Computed values

* monoclinic ZrO2, hafnium–chlorine complex (Hf_Zr–Cl_O), charge 0, spin 1/2, on the O site with 3 Zr at a mean 2.09 Å, about C1 symmetry, nucleus: Zr with 7 O at 2.06 to 2.29 Å, 3.12 Å from the atom with the most spin: PBEsol on HSE06 geometries (remark: hardly checked against measurements for such a metal; the orbital term is left out, and may be large; the isotropic part lacks core polarization) axial ⁹¹Zr hyperfine coupling b (A∥ = a + 2b) -6.53 MHz